Simulation summary

LDA gives Li2Pt (P63/mmc) a D(E) averaged from about 0.2 eV below to about 0.2 eV above E_F of 0.145 states/eV per atom.

r²SCAN predicts that AlCu (P-6m2) has a D(E) averaged from about 0.2 eV below to about 0.2 eV above E_F of 0.217 states/eV per atom.

LDA predicts that Pd5InAs (P4/mmm) has a D(E) averaged from about 0.2 eV below to about 0.2 eV above E_F of 0.150 states/eV per atom.

PBEsol predicts that TiNiGe2 (Pmn21) has a D(E) averaged from about 0.2 eV below to about 0.2 eV above E_F of 0.418 states/eV per atom.

r²SCAN gives ordered Mn2In0.5Al0.5C (P-6m2) (on the lattice of Ti4InAlC2) a D(E) averaged from about 0.2 eV below to about 0.2 eV above E_F of 0.435 states/eV per atom, a spin polarization near the Fermi level of -24.21 % and a largest local spin magnetic moment μ_spin of 3.107 μ_B.

PBEsol gives YBaCuFeO5 (P4mm) (+2.4% biaxial strain in the (001) plane, other dimensions held) a D(E) averaged from about 0.2 eV below to about 0.2 eV above E_F of 0.236 states/eV per atom, a spin polarization near the Fermi level of 7.19 %, a largest local spin magnetic moment μ_spin of 3.528 μ_B, a strain energy of 17.53 meV per atom and an average in-plane normal stress (+ tensile, − compressive) of 9.249 GPa.

r²SCAN gives rock-salt TaC (Fm-3m) a D(E) averaged from about 0.2 eV below to about 0.2 eV above E_F of 0.305 states/eV per atom and a mean Fermi speed of 9.956 10⁵ m/s.

PBE predicts that YLiSi (P-62m) (-3.6% biaxial strain in the (0001) plane) (remark: doubtful) has a D(E) averaged from about 0.2 eV below to about 0.2 eV above E_F of 0.112 states/eV per atom.

r²SCAN predicts that β-Ti3Au (-1% biaxial strain in the (001) plane) has a D(E) averaged from about 0.2 eV below to about 0.2 eV above E_F of 0.881 states/eV per atom, a strain energy of 3.710 meV per atom and an average in-plane normal stress (+ tensile, − compressive) of -3.178 GPa.

PBEsol gives NbWO4 (Cmmm) a D(E) averaged from about 0.2 eV below to about 0.2 eV above E_F of 0.499 states/eV per atom.

vdW-DF2 gives HfTi4C2N3 (R3m) (-0.5% biaxial strain in the (0001) plane) a D(E) averaged from about 0.2 eV below to about 0.2 eV above E_F of 0.300 states/eV per atom.

PBE gives CoNi2Si6 (I4/mmm) (+2% uniaxial strain along [100], other dimensions held) a D(E) averaged from about 0.2 eV below to about 0.2 eV above E_F of 0.179 states/eV per atom, a strain energy of 3.993 meV per atom and a σ_uniaxial (tensile > 0) of 4.848 GPa.

r2SCAN+rVV10 gives LaTiO2S (P4/mmm) a D(E) averaged from about 0.2 eV below to about 0.2 eV above E_F of 0.370 states/eV per atom.

PBEsol gives HfMoN2 (P-3m1) a D(E) averaged from about 0.2 eV below to about 0.2 eV above E_F of 0.285 states/eV per atom and a mean Fermi speed of 3.869 10⁵ m/s.

LDA predicts that Zr2CS MAX phase (+2.4% biaxial strain in the (11-20) plane, other dimensions held) has a D(E) averaged from about 0.2 eV below to about 0.2 eV above E_F of 0.209 states/eV per atom.

PBEsol gives CaMnAsBr (Pmm2) (remark: not the ground state) a D(E) averaged from about 0.2 eV below to about 0.2 eV above E_F of 0.227 states/eV per atom, a mean Fermi speed of 2.951 10⁵ m/s, a spin polarization near the Fermi level of -26.98 % and a largest local spin magnetic moment μ_spin of 4.256 μ_B.

PBE predicts that ordered Zr0.5Ti0.5VN2 (P2/m) (-1.2% biaxial strain in the (001) plane) (remark: doubtful) has a D(E) averaged from about 0.2 eV below to about 0.2 eV above E_F of 0.534 states/eV per atom, a strain energy of 4.533 meV per atom and an average in-plane normal stress (+ tensile, − compressive) of -6.047 GPa.

r²SCAN predicts that NiZrP2 (P4/nmm) has a D(E) averaged from about 0.2 eV below to about 0.2 eV above E_F of 0.362 states/eV per atom, an isotropic shear modulus μ (Hill approximation) of 83.83 GPa, a Hill-averaged Young's modulus of 214.4 GPa, an elastic stiffness c11 of 275.9 GPa, an elastic stiffness c12 of 92.29 GPa and an elastic stiffness c13 of 114.9 GPa.

PBEsol gives MoSnS4 (Cmmm) (on the lattice of VSnS4) a D(E) averaged from about 0.2 eV below to about 0.2 eV above E_F of 0.543 states/eV per atom, a spin polarization near the Fermi level of 4.38 % and a largest local spin magnetic moment μ_spin of 0.675 μ_B.

rev-vdW-DF2 predicts that WHfS2Te2 (P-6m2) has a D(E) averaged from about 0.2 eV below to about 0.2 eV above E_F of 0.538 states/eV per atom.

PBEsol predicts that Ni3Si (Pm-3m) (on the lattice of Ni3Ge) (remark: doubtful) has a D(E) averaged from about 0.2 eV below to about 0.2 eV above E_F of 0.480 states/eV per atom.

LDA predicts that Si2CGe (P3m1) (-3.6% uniaxial strain along [0001]) has a D(E) averaged from about 0.2 eV below to about 0.2 eV above E_F of 0.193 states/eV per atom, a mean Fermi speed of 5.014 10⁵ m/s, a strain energy of 17.95 meV per atom and a σ_uniaxial (tensile > 0) of -11.46 GPa.

PBE gives YCoPb5 (P4/mmm) a D(E) averaged from about 0.2 eV below to about 0.2 eV above E_F of 0.631 states/eV per atom, a spin polarization near the Fermi level of -25.73 % and a largest local spin magnetic moment μ_spin of 0.926 μ_B.

PBEsol gives YTaCu2Si4 (P4mm) (+1.6% biaxial strain in the (110) plane) a D(E) averaged from about 0.2 eV below to about 0.2 eV above E_F of 0.275 states/eV per atom, a strain energy of 6.424 meV per atom and an average in-plane normal stress (+ tensile, − compressive) of 4.127 GPa.